First-principles data

baddeleyite-type HfO₂, nickel interstitial defect (Niᵢ), lowest-energy structure taken separately for each charge
functional: HSE06
remark: not checked against measurements
defect relaxation volume for q = 0: 4.7 Å³
dE_f/dε for biaxial strain in the (001) plane, tension positive, q = 0: -117 meV/%
slope of defect formation energy vs. axial tensile strain, uniaxial stress in the [100] direction, q = 0: -13 meV/%

monoclinic ZrO₂ (P2₁/c, No. 14), defect pair of an oxygen-site vacancy and substitutional gallium on the zirconium site (VO–GaZr), lowest-energy structure taken separately for each charge
functional: DD-r2SCAN
remark: not checked against measurements
relaxation volume ΔV_rel of the +2 charge state, Fermi energy at the valence band edge: -3.5 Å³
relaxation volume for q = +2, E_F at the CBM: -2.9 Å³

diamond-cubic Ge, defect pair of a fluorine interstitial defect and an indium substitutional (Fᵢ–In_Ge), lowest-energy structure taken separately for each charge
functional: r²SCAN
defect relaxation volume for q = 0: 25.9 Å³
minimum dE_f/dε over defect orientations for biaxial tensile strain in the (001) plane, charge state 0: -153 meV/%
upper bound over defect orientations of the formation energy change per unit tensile biaxial strain in the (001) plane, defect charge 0: -147 meV/%
strain derivative of the defect formation energy for uniaxial stress along [110] (tensile strain positive), charge state 0, minimum over defect orientations: -99 meV/%
rate of change of the formation energy with uniaxial-stress tensile strain along [110], q = 0, highest value over orientations: -51 meV/%

HfSiO4 (I41/amd), interstitial As, in the lowest form on its migration path
functional: PBEsol
remark: a rival form or path lies close; not checked against measurements
relaxation volume ΔV_rel of the +3 charge state, Fermi energy at the valence band edge: 17.1 Å³
relaxation volume for q = +3, E_F at the CBM: 28.1 Å³

wurtzite GaN, defect pair of substitutional germanium on the gallium site and substitutional iron on the gallium site (GeGa–FeGa), lowest-energy structure taken separately for each charge
functional: HSE06
remark: not checked against measurements
defect relaxation volume for q = 0: 1.5 Å³
dE_f/dε for biaxial strain in the (001) plane, tension positive, q = 0: -37 meV/%
strain derivative of the defect formation energy for uniaxial stress along [100] (tensile strain positive), charge state 0, minimum over defect orientations: -23 meV/%
rate of change of the formation energy with uniaxial-stress tensile strain along [100], q = 0, highest value over orientations: -2 meV/%

corundum (Al₂O₃), defect pair of substitutional lanthanum on the aluminum site and substitutional gallium on the aluminum site (LaAl–GaAl), lowest-energy structure taken separately for each charge
functional: r²SCAN
remark: not checked against measurements
defect relaxation volume for q = 0: 21.2 Å³
dE_f/dε for biaxial strain in the (001) plane, tension positive, q = 0: -698 meV/%
strain derivative of the defect formation energy for uniaxial stress along [100] (tensile strain positive), charge state 0, minimum over defect orientations: -250 meV/%
rate of change of the formation energy with uniaxial-stress tensile strain along [100], q = 0, highest value over orientations: -244 meV/%

4H-SiC (P6₃mc, No. 186), defect pair of substitutional phosphorus on the carbon site and substitutional chlorine on the carbon site (PC–ClC), lowest-energy structure taken separately for each charge
functional: r²SCAN
remark: not checked against measurements
relaxation volume ΔV_rel of the -1 charge state, Fermi energy at the valence band edge: 27.2 Å³
relaxation volume for q = -1, E_F at the CBM: 26.9 Å³
strain derivative of the defect formation energy, dE_f/dε, for biaxial tension in the (001) plane, q = -1, E_F at the VBM: -681 meV/%
dE_f/dε for uniaxial stress ∥ [100] (ε > 0 in tension, q = -1, E_F = E_VBM, min. over orientations): -287 meV/%
formation energy change per unit tensile strain under [100] uniaxial stress, highest value over orientations, q = -1, E_F at the valence band maximum: -243 meV/%

magnesium oxide MgO (Fm-3m, No. 225), defect pair of substitutional lithium on the magnesium site and substitutional boron on the magnesium site (LiMg–BMg), lowest-energy structure taken separately for each charge
functional: DD-r2SCAN
remark: not checked against measurements
relaxation volume ΔV_rel of the +1 charge state, Fermi energy at the valence band edge: 1.8 Å³
relaxation volume for q = +1, E_F at the CBM: 12.2 Å³

niobium silicide NbSi₂ (P6₂22, No. 180), oxygen diffusing interstitially, (001) in-plane diffusion, highest-lying saddle configuration, oxygen neighboured by 2 Si and 2 Nb
functional: r²SCAN
remark: rough, from a coarse k-mesh
relaxation volume ΔV_rel: 10.3 Å³

wurtzite ZnO, defect pair of a zinc-site vacancy and substitutional silver on the zinc site (VZn–AgZn), lowest-energy structure taken separately for each charge
functional: r²SCAN
remark: not checked against measurements
relaxation volume ΔV_rel of the -2 charge state, Fermi energy at the valence band edge: 3.7 Å³
relaxation volume for q = -2, E_F at the CBM: 0.4 Å³
strain derivative of the defect formation energy, dE_f/dε, for biaxial tension in the (001) plane, q = -2, E_F at the VBM: -44 meV/%
dE_f/dε for uniaxial stress ∥ [100] (ε > 0 in tension, q = -2, E_F = E_VBM, min. over orientations): -16 meV/%
formation energy change per unit tensile strain under [100] uniaxial stress, highest value over orientations, q = -2, E_F at the valence band maximum: -9 meV/%

diamond cubic Si (Fd-3m), C on Si's site next to Pt on Si's site, in its lowest form at each charge
functional: r²SCAN
relaxation volume ΔV_rel of the -1 charge state, Fermi energy at the valence band edge: -27.5 Å³
relaxation volume for q = -1, E_F at the CBM: -24.6 Å³
lowest (most negative or least positive) strain derivative of the formation energy among defect orientations, (001) biaxial tension, charge state -1, Fermi level at the valence band maximum: 185 meV/%
biaxial strain coefficient of the defect formation energy ((001) plane, tensile positive), highest value over all orientations, charge state -1, Fermi energy at the valence-band edge: 262 meV/%
dE_f/dε for uniaxial stress ∥ [110] (ε > 0 in tension, q = -1, E_F = E_VBM, min. over orientations): 46 meV/%
formation energy change per unit tensile strain under [110] uniaxial stress, highest value over orientations, q = -1, E_F at the valence band maximum: 193 meV/%

anatase (TiO₂), silver interstitial defect (Agᵢ), in the lowest-energy configuration along its migration path
functional: PBEsol
remark: not checked against measurements
relaxation volume ΔV_rel of the +1 charge state, Fermi energy at the valence band edge: 9.3 Å³
relaxation volume for q = +1, E_F at the CBM: 8.1 Å³

alpha-quartz SiO₂, defect pair of substitutional germanium on the silicon site and substitutional carbon on the silicon site (GeSi–CSi), lowest-energy structure taken separately for each charge
functional: HSE06
remark: not checked against measurements
defect relaxation volume for q = 0: -33.5 Å³
dE_f/dε for biaxial strain in the (001) plane, tension positive, q = 0: 117 meV/%
strain derivative of the defect formation energy for uniaxial stress along [100] (tensile strain positive), charge state 0, minimum over defect orientations: 21 meV/%
rate of change of the formation energy with uniaxial-stress tensile strain along [100], q = 0, highest value over orientations: 80 meV/%

zinc telluride ZnTe (F-43m, No. 216), substitutional bismuth on the zinc site (BiZn), lowest-energy structure taken separately for each charge
functional: DD-r2SCAN
remark: not checked against measurements
defect relaxation volume for q = 0: 28.1 Å³
dE_f/dε for biaxial strain in the (001) plane, tension positive, q = 0: -81 meV/%
strain derivative of the defect formation energy for uniaxial stress along [110] (tensile strain positive), charge state 0, minimum over defect orientations: -51 meV/%
rate of change of the formation energy with uniaxial-stress tensile strain along [110], q = 0, highest value over orientations: -30 meV/%

hexagonal La₂O₃ (P-3m1, No. 164), defect pair of the oxygen self-interstitial and substitutional zirconium on the lanthanum site (Oᵢ–Zr_La), lowest-energy structure taken separately for each charge
functional: r²SCAN
remark: not checked against measurements
relaxation volume ΔV_rel of the +2 charge state, Fermi energy at the valence band edge: 6.1 Å³
relaxation volume for q = +2, E_F at the CBM: 6.7 Å³

HfN (Fm-3m), interstitial C, another low site, C takes a site of N and pushes that atom out, C next to 1 N, host N displaced off the lattice sites, 0.01 Å from the nearest ideal N site
functional: r²SCAN
remark: rough, from a coarse k-mesh
relaxation volume ΔV_rel: 11.5 Å³

zinc-blende AlAs (F-43m), Be on Al's site next to a vacancy of As, in its lowest form at each charge
functional: DD-r2SCAN
remark: not checked against measurements
relaxation volume ΔV_rel of the +2 charge state, Fermi energy at the valence band edge: 6.6 Å³
relaxation volume for q = +2, E_F at the CBM: 0.8 Å³
strain derivative of the defect formation energy, dE_f/dε, for biaxial tension in the (001) plane, q = +2, E_F at the VBM: -34 meV/%
dE_f/dε for uniaxial stress ∥ [110] (ε > 0 in tension, q = +2, E_F = E_VBM, min. over orientations): -21 meV/%
formation energy change per unit tensile strain under [110] uniaxial stress, highest value over orientations, q = +2, E_F at the valence band maximum: -12 meV/%

α-quartz GeO₂, titanium interstitial defect (Tiᵢ), in the lowest-energy configuration along its migration path
functional: DD-r2SCAN
remark: not checked against measurements
relaxation volume ΔV_rel of the +2 charge state, Fermi energy at the valence band edge: 18.9 Å³
relaxation volume for q = +2, E_F at the CBM: 34.1 Å³

zircon-type ZrSiO₄, defect pair of substitutional yttrium on the zirconium site and substitutional phosphorus on the silicon site (YZr–PSi), lowest-energy structure taken separately for each charge
functional: HSEsol
remark: the pair may not be bound; not checked against measurements
relaxation volume ΔV_rel of the -2 charge state, Fermi energy at the valence band edge: 13.2 Å³
relaxation volume for q = -2, E_F at the CBM: 5.1 Å³
strain derivative of the defect formation energy, dE_f/dε, for biaxial tension in the (001) plane, q = -2, E_F at the VBM: -177 meV/%
dE_f/dε for uniaxial stress ∥ [100] (ε > 0 in tension, q = -2, E_F = E_VBM, min. over orientations): -87 meV/%
formation energy change per unit tensile strain under [100] uniaxial stress, highest value over orientations, q = -2, E_F at the valence band maximum: -80 meV/%

cubic Y₂O₃, substitutional iron on the yttrium site (FeY), lowest-energy structure taken separately for each charge
functional: HSE06
remark: not checked against measurements
relaxation volume ΔV_rel of the +1 charge state, Fermi energy at the valence band edge: -14.4 Å³
relaxation volume for q = +1, E_F at the CBM: -9.7 Å³

zinc-blende GaAs (F-43m, No. 216), iridium interstitial defect (Irᵢ), lowest-energy structure taken separately for each charge
functional: r²SCAN
remark: the spin is unsure
relaxation volume ΔV_rel of the +1 charge state, Fermi energy at the valence band edge: 20.2 Å³
relaxation volume for q = +1, E_F at the CBM: 37.9 Å³
lowest (most negative or least positive) strain derivative of the formation energy among defect orientations, (001) biaxial tension, charge state +1, Fermi level at the valence band maximum: -132 meV/%
biaxial strain coefficient of the defect formation energy ((001) plane, tensile positive), highest value over all orientations, charge state +1, Fermi energy at the valence-band edge: -49 meV/%
dE_f/dε for uniaxial stress ∥ [110] (ε > 0 in tension, q = +1, E_F = E_VBM, min. over orientations): -92 meV/%
formation energy change per unit tensile strain under [110] uniaxial stress, highest value over orientations, q = +1, E_F at the valence band maximum: 6 meV/%

cubic diamond (C), defect pair of a sulfur substitutional and an oxygen substitutional (SC–OC), lowest-energy structure taken separately for each charge
functional: DD-r2SCAN
relaxation volume ΔV_rel of the +2 charge state, Fermi energy at the valence band edge: 10.2 Å³
relaxation volume for q = +2, E_F at the CBM: 11.9 Å³
strain derivative of the defect formation energy, dE_f/dε, for biaxial tension in the (001) plane, q = +2, E_F at the VBM: -531 meV/%
dE_f/dε for uniaxial stress ∥ [110] (ε > 0 in tension, q = +2, E_F = E_VBM, min. over orientations): -361 meV/%
formation energy change per unit tensile strain under [110] uniaxial stress, highest value over orientations, q = +2, E_F at the valence band maximum: -164 meV/%

zinc-blende SiGe, defect pair of a silicon-site vacancy and substitutional tin on the germanium site (VSi–SnGe), alloy with ordered site occupancies, energetically preferred defect structure taken separately for each charge
functional: r²SCAN
remark: the spin is unsure; not checked against measurements
defect relaxation volume for q = 0: -10.3 Å³
dE_f/dε for biaxial strain in the (001) plane, tension positive, q = 0: 70 meV/%
strain derivative of the defect formation energy for uniaxial stress along [110] (tensile strain positive), charge state 0, minimum over defect orientations: -21 meV/%
rate of change of the formation energy with uniaxial-stress tensile strain along [110], q = 0, highest value over orientations: 89 meV/%

BN (F-43m, No. 216), defect pair of a boron-site vacancy and substitutional silicon on the boron site (VB–SiB), lowest-energy structure taken separately for each charge
functional: r²SCAN
remark: not checked against measurements
relaxation volume ΔV_rel of the -2 charge state, Fermi energy at the valence band edge: 9.2 Å³
relaxation volume for q = -2, E_F at the CBM: 8.1 Å³
lowest (most negative or least positive) strain derivative of the formation energy among defect orientations, (001) biaxial tension, charge state -2, Fermi level at the valence band maximum: -377 meV/%
biaxial strain coefficient of the defect formation energy ((001) plane, tensile positive), highest value over all orientations, charge state -2, Fermi energy at the valence-band edge: -305 meV/%
dE_f/dε for uniaxial stress ∥ [110] (ε > 0 in tension, q = -2, E_F = E_VBM, min. over orientations): -211 meV/%
formation energy change per unit tensile strain under [110] uniaxial stress, highest value over orientations, q = -2, E_F at the valence band maximum: -125 meV/%

Ni₂Al₃ intermetallic (P-3m1, No. 164), defect pair of an aluminum-site vacancy and a nitrogen interstitial defect (V_Al–Nᵢ), Al vacancy on the 2d site
functional: r²SCAN
remark: only metastable, as the same atoms are lower as a pair
ΔV_rel, 180-site supercell: 2.5 Å³
distance from the point-defect atom to the closest nickel atom: 1.83 angstrom
N defect to vacant-site-center distance: 1.82 angstrom
Bader charge on the N point-defect atom: -2.04 e

rutile SnO₂ (P4₂/mnm, No. 136), calcium interstitial defect (Caᵢ), in the lowest-energy configuration along its migration path
functional: PBEsol
remark: not checked against measurements
relaxation volume ΔV_rel of the +2 charge state, Fermi energy at the valence band edge: 16.1 Å³
relaxation volume for q = +2, E_F at the CBM: 33.2 Å³

bixbyite In2O3 (Ia-3), C on O's site next to W on In's site, in its lowest form at each charge
functional: HSE06
remark: not checked against measurements
relaxation volume ΔV_rel of the +1 charge state, Fermi energy at the valence band edge: -1.2 Å³
relaxation volume for q = +1, E_F at the CBM: 4.8 Å³
strain derivative of the defect formation energy, dE_f/dε, for biaxial tension in the (001) plane, q = +1, E_F at the VBM: 13 meV/%
dE_f/dε for uniaxial stress ∥ [110] (ε > 0 in tension, q = +1, E_F = E_VBM, min. over orientations): -13 meV/%
formation energy change per unit tensile strain under [110] uniaxial stress, highest value over orientations, q = +1, E_F at the valence band maximum: 21 meV/%

zirconium silicide ZrSi₂ (Cmcm, No. 63), carbon trapped by the zirconium vacancy, C with 3 Si and 1 Zr neighbors
functional: r²SCAN
remark: rough, from a coarse k-mesh
relaxation volume ΔV_rel: -2.4 Å³

Ag (Fm-3m, No. 225), defect pair of a monovacancy and a magnesium substitutional (VAg–MgAg), in the lowest-energy configuration along its migration path
functional: r²SCAN
remark: the same calculation in PBEsol missed its lab check
relaxation volume ΔV_rel: -5.1 Å³

TiSi2 (Cmcm), interstitial N next to a vacancy of Si, vacancy on the 4c Si site whose nearest neighbor is Si at 2.51 Å, in a hole beside the vacant site
functional: r²SCAN
ΔV_rel, 216-site supercell: 2.9 Å³
distance from the point-defect atom to the closest silicon atom: 1.76 angstrom
N defect to vacant-site-center distance: 2.26 angstrom
Bader charge on the N point-defect atom: -2.22 e

CuAu-I ordered InGaAs2 (P-4m2), In on As's site, an ordered alloy, in its lowest form at each charge
functional: HSE06
remark: the spin is unsure; not checked against measurements
relaxation volume ΔV_rel of the +1 charge state, Fermi energy at the valence band edge: 16.2 Å³
relaxation volume for q = +1, E_F at the CBM: 32.8 Å³
strain derivative of the defect formation energy, dE_f/dε, for biaxial tension in the (001) plane, q = +1, E_F at the VBM: -73 meV/%
minimum strain derivative of the defect formation energy over orientations, uniaxial tension along [100] of the tetragonal cell, charge state +1, Fermi level at the VBM: -115 meV/%
strain coefficient of the formation energy (tension positive) for uniaxial loading along [100] of the tetragonal cell with free lateral relaxation, most positive over orientations, charge +1, Fermi level at E_V: 43 meV/%

monoclinic Ga₂O₃, defect pair of substitutional lithium on the gallium site and substitutional beryllium on the gallium site (LiGa–BeGa), lowest-energy structure taken separately for each charge
functional: r²SCAN
remark: not checked against measurements
defect relaxation volume for q = 0: -1.2 Å³